DFT results

* BaBiO₆SrV (R3): LC-ωPBE theoretical band gap 8.1 eV
* Co₂LiSi (Fm-3m), constrained to the LiRh₂Si lattice: MS1 theoretical band gap 0.0 eV
* CdGe2O2Br2 (C2/m): r2SCAN+rVV10 theoretical band gap 2.5 eV
* CsLi5Bi2 (P3m1): HSE03 theoretical band gap 0.2 eV